Calculated properties

r2SCAN ΔSCF on r2SCAN+rVV10 geometries gives a surface O atom (bonded to Zn and Ga, and to Ga of the adsorbate; 0.6 Å below the adsorbate-free surface's top heavy atom) beside the adsorbed product of the step O-GaEt2* + H2O → O-GaEt(OH)* + C2H6 (earlier: GaEt3 binds at O-H and loses Et as C2H6) on amorphous InGaZnO4 with 6.9 OH per nm² (coverage 0.86 per nm²) (remark: its lab check passed, but had no case like this; one small patch, and a learned potential made the glass; the surface is metastable, as it has a lower form; the product may have lower forms) a core-level O 1s binding energy (from the vacuum level of the adsorbate-free surface, calibrated to one measured line) of 535.05 eV, a core-level O 1s binding-energy shift (relative to the substrate's own line) of 0.51 eV, an initial-state part of the O 1s shift (relative to the substrate's own line) of -0.05 eV and a final-state (screening) part of the O 1s shift (relative to the substrate's own line) of 0.56 eV.